Compound	Symmetry	Functional	Result
intermetallic SrAgSn$_3$	I4mm, #107	r2SCAN	color coordinate L* 80; a* -1; colour coordinate b* -3; CIE 1976 a,b chroma 3
intermetallic Sc$_5$Ir$_4$Pd	P4/mmm, #123	r2SCAN	mean Bader charge on scandium atoms 1.62 e; mean Bader charge on iridium atoms -1.70 e; mean Bader charge on palladium atoms -1.34 e
La$_2$Pd$_{12}$Si$_7$ (lanthanum palladium silicide)	P-3, #147	r2SCAN	La 5d PDOS per atom integrated over occupied states 2.2; centroid of the occupied La 5d PDOS (E$_F$ = 0) -2.90 eV; La 4f PDOS per atom integrated over occupied states 0.2; centroid of the occupied La 4f PDOS (E$_F$ = 0) -2.37 eV; Pd 4d PDOS per atom integrated over occupied states 9.2; centroid of the occupied Pd 4d PDOS (E$_F$ = 0) -3.85 eV
NiCoRhO4	P4122	r²SCAN+U	magnitude of C$_Q$(Co) 7.31 MHz; highest ν$_{NQR}$(Co) 1.56 MHz; zz component of the Rh electric-field-gradient tensor in its principal axis system -9.44 ×10²¹ V/m²; Rh-site field-gradient asymmetry parameter 0.54